DFT results

- TaFeNi₂ (P4/mmm): r2SCAN net moment 0.23 μB per atom